K4Ta3NbO12 [R-3m], Ca substituting for K (site 1 of 2), 1 in 8 / GGA-PBEsol / substitution energy: -1.74 eV
MgBi4O8 [P-1], N substituting for O (next to 3 Bi), 1 in 16 / GGA-PBEsol / substitution energy: 4.11 eV
mitrofanovite Pt3Te4 [R-3m, rhombohedral], niobium on the platinum site (NbPt) (next to 6 Te), 1-in-12 replacement / GGA-PBEsol / substitution energy: 1.27 eV
Ta2Hf3S3Se7 [P3m1, trigonal], fluorine on the sulfur site (FS) (site 2 of 3), 1-in-9 replacement / r²SCAN (remark: doubtful: it includes the strain energy of another functional's geometry) / substitution energy: -1.65 eV
Pt9Ca2Sr [R-3m, rhombohedral], zirconium on the strontium site (ZrSr), 1-in-4 replacement / r²SCAN / substitution energy: 0.80 eV
VTi2CN2 [I4/mmm, tetragonal], nickel on the vanadium site (Ni(V)), 1-in-5 replacement / r²SCAN / substitution energy: 3.27 eV
Pd3Ge [I4/mcm], Ag substituting for Pd (13-fold site), 1 in 24 / r2SCAN+D3(BJ)-ATM (remark: doubtful: it includes the strain energy of another functional's geometry) / substitution energy: 0.73 eV
Rh4TiMg3 [P4/mmm, tetragonal], palladium on the rhodium site (PdRh), 1-in-16 replacement / WC (remark: doubtful: it includes the strain energy of another functional's geometry) / substitution energy: -0.38 eV
ZnCdS2 [I-4m2, tetragonal], aluminum on the zinc site (AlZn), 1-in-8 replacement / r2SCAN+rVV10 / substitution energy: 0.74 eV
Sc8Si3Te4Se [R-3m, rhombohedral], bismuth on the scandium site (BiSc) (next to 3 Si and 3 Te), 1-in-16 replacement / rev-vdW-DF2 (remark: doubtful: it includes the strain energy of another functional's geometry) / substitution energy: 2.90 eV
Mg4NiZn [Fmmm], Ga substituting for Zn, 1 in 4 / optB88-vdW (remark: doubtful: it includes the strain energy of another functional's geometry) / substitution energy: -0.16 eV
CaBiS2Cl [C2/m], Ge substituting for Bi, 1 in 6 / MACE-MPA-0 (machine-learned potential) / substitution energy: 0.58 eV